Calculated properties

InGaAl2Sb3As (Cm) / DFT-LDA / formation energy: -0.17 eV/atom